Formula; Space group; Theory; Remark; TaSe2–TaS2 mixing energy (R-3m endmembers as reference) [meV per atom]
Ta4Se3S5; Cm; r²SCAN; doubtful: it includes the strain energy of another functional's geometry; -0.014